Calculated properties

| crystal | system | functional | remark | result |
|---|---|---|---|---|
| low-density non-crystalline InGaZnO4 (mass density 4.75 g/cm³) | O atom (bonded to 1 In, 1 Ga and 1 Zn; 3.16 Å from the defect) at interstitial H (charge -1; as a hydroxyl; nearest metals Ga at 2.4 Å, In at 2.5 Å, Zn at 2.7 Å, In at 2.9 Å and In at 3.0 Å) | LAK on r²SCAN geometries | such values missed their lab check; a learned potential made the glass; metals trap two of the electrons, and in HSE06 such forms are almost never as stable as charge +1 | NQCC C_Q for ¹⁷O 4.38 MHz |
| a-InGaZnO (In:Ga:Zn = 4:2:3) | O atom (bonded to 1 In and 3 Zn; 3.87 Å from the defect) at interstitial H (charge +1; as a hydroxyl; nearest metals Zn at 2.4 Å, Zn at 2.5 Å, Zn at 2.6 Å, In at 2.8 Å and In at 3.6 Å) | r2SCAN | such values missed their lab check; a learned potential made the glass; includes a lasting rearrangement of the glass | NQCC C_Q for ¹⁷O 2.95 MHz; ηQ 0.72 |
| a-InGaZnO (In:Ga:Zn = 1:3:6) | O atom (bonded to 1 Ga and 2 Zn at 1.85 to 1.94 Å) (the higher in coupling of 2 such), defect-free, melt-quenched sample 3 | HSE06 on r²SCAN geometries | such values missed their lab check; a learned potential made the glass | NQCC C_Q for ¹⁷O 5.96 MHz |
| amorphous InZnO_x (In/Zn = 1/1) | O atom (bonded to 2 In and 3 Zn; to 2 In and 2 Zn without the defect; 3.15 Å from the defect) at interstitial H (charge -1; as a hydroxyl; nearest metals Zn at 2.3 Å, In at 2.5 Å, In at 2.6 Å, In at 2.8 Å and In at 2.8 Å) | r2SCAN | such values missed their lab check; a learned potential made the glass; metals trap two of the electrons, and in HSE06 such forms are almost never as stable as charge +1; includes a lasting rearrangement of the glass | NQCC C_Q for ¹⁷O -2.56 MHz; ηQ 0.18 |
| a-InGaZnO (In:Ga:Zn = 5:1:6) | O atom (neighbours Ga at 1.89 Å (which has 5 O), Zn at 1.94 Å (4 O), Zn at 2.07 Å (5 O), In at 2.21 Å (5 O); 3.53 Å from the defect) at interstitial H (charge -1; as H on metal; nearest metals In at 1.9 Å, In at 1.9 Å, In at 2.8 Å, Zn at 3.0 Å and Zn at 3.2 Å) | LAK on r²SCAN geometries | such values missed their lab check; a learned potential made the glass; usually not the lowest form at this charge | NQCC C_Q for ¹⁷O 1.30 MHz; ηQ 0.65 |
| a-InGaZnO (In:Ga:Zn = 2:2:1) | O atom (bonded to 3 In and 1 Ga; 3.63 Å from the defect) at interstitial H (charge -1; as a hydroxyl; nearest metals In at 2.6 Å, In at 2.6 Å, In at 2.8 Å, Zn at 3.1 Å and In at 3.2 Å) | r2SCAN | such values missed their lab check; a learned potential made the glass; metals trap two of the electrons, and in HSE06 such forms are almost never as stable as charge +1; includes a lasting rearrangement of the glass | NQCC C_Q for ¹⁷O 3.78 MHz; ηQ 0.33 |
| a-InGaZnO (In:Ga:Zn = 1:2:1) | O atom (bonded to 1 In, 1 Ga and 1 Zn at 1.81 to 2.15 Å), defect-free, melt-quenched sample 4 | r2SCAN | such values missed their lab check; a learned potential made the glass; the sign means little, as η is near 1 | NQCC C_Q for ¹⁷O 4.42 MHz; ηQ 0.97 |
| a-InGaZnO (In:Ga:Zn = 2:1:2) | O atom (bonded to 1 In and 2 Zn; 1.73 Å from the defect) at interstitial H (charge -1; as a hydroxyl; nearest metals Zn at 2.6 Å, In at 2.7 Å, In at 2.7 Å, In at 2.8 Å and Zn at 3.0 Å) | HSE06 on r²SCAN geometries | such values missed their lab check; a learned potential made the glass; metals trap two of the electrons, and in HSE06 such forms are almost never as stable as charge +1; includes a lasting rearrangement of the glass; the sign means little, as η is near 1 | NQCC C_Q for ¹⁷O -3.34 MHz |
| amorphous In-Ga oxide (In:Ga = 1:2) | O atom (bonded to 3 Ga; 3.94 Å from the defect) at interstitial H (charge -1; as H on metal; nearest metals In at 1.8 Å, Ga at 1.9 Å, Ga at 3.2 Å, In at 3.3 Å and Ga at 3.7 Å) | LAK on r²SCAN geometries | such values missed their lab check; a learned potential made the glass; usually not the lowest form at this charge | NQCC C_Q for ¹⁷O 6.41 MHz |
| amorphous InZnO_x (In/Zn = 2/1) | O atom (bonded to 3 In and 1 Zn; 2.77 Å from the defect) at interstitial H (charge -1; as a hydroxyl; nearest metals Zn at 2.3 Å, Zn at 2.5 Å, In at 2.7 Å, In at 2.9 Å and In at 2.9 Å) | LAK on r²SCAN geometries | such values missed their lab check; a learned potential made the glass; it may ionize in a larger cell; metals trap two of the electrons, and in HSE06 such forms are almost never as stable as charge +1; includes a lasting rearrangement of the glass | NQCC C_Q for ¹⁷O 0.41 MHz |
| amorphous In-Ga-Zn oxide (In:Ga:Zn = 2:1:1) | O atom (bonded to 4 In; 3.68 Å from the defect) at an O vacancy (charge 0; the missing O was bonded to 3 In and 1 Ga; nearest metals In at 1.8 Å, Ga at 1.9 Å, In at 2.6 Å, In at 3.4 Å and In at 3.6 Å) | r2SCAN | such values missed their lab check; a learned potential made the glass | NQCC C_Q for ¹⁷O -1.51 MHz; ηQ 0.62 |
| amorphous In-Ga-Zn oxide (In:Ga:Zn = 4:1:1) | O atom (bonded to 2 In and 2 Zn; to 2 In, 1 Ga and 1 Zn without the defect; 2.80 Å from the defect) at an O vacancy holding one H (charge -1; as H on metal; the missing O was bonded to 2 In, 1 Ga and 1 Zn; nearest metals Zn at 1.8 Å, In at 1.8 Å, Zn at 2.5 Å, In at 2.7 Å and In at 3.5 Å) | LAK on r²SCAN geometries | such values missed their lab check; a learned potential made the glass; it may ionize in a larger cell; metals trap two of the electrons, and in HSE06 such forms are almost never as stable as charge +1 | NQCC C_Q for ¹⁷O 2.80 MHz |
| amorphous InZnO_x (In/Zn = 1/3) | O atom (bonded to 1 In and 2 Zn; 2.94 Å from the defect) at an O vacancy holding one H (charge -1; as H on metal; the missing O was bonded to 1 In and 3 Zn; nearest metals Zn at 1.5 Å, Zn at 1.7 Å, Zn at 1.8 Å, Zn at 2.6 Å and Zn at 2.9 Å) | LAK on r²SCAN geometries | such values missed their lab check; a learned potential made the glass; metals trap two of the electrons, and in HSE06 such forms are almost never as stable as charge +1 | NQCC C_Q for ¹⁷O 4.90 MHz |
| a-InGaZnO (In:Ga:Zn = 1:1:2) | O atom (bonded to 2 In and 1 Ga; 2.96 Å from the defect) at an O vacancy (charge 0; the missing O was bonded to 1 In, 1 Ga and 2 Zn; nearest metals Zn at 1.6 Å, Zn at 1.7 Å, In at 2.1 Å, Ga at 2.9 Å and Ga at 3.7 Å) | r2SCAN | such values missed their lab check; a learned potential made the glass; includes a lasting rearrangement of the glass; the sign means little, as η is near 1 | NQCC C_Q for ¹⁷O 4.22 MHz; ηQ 0.99 |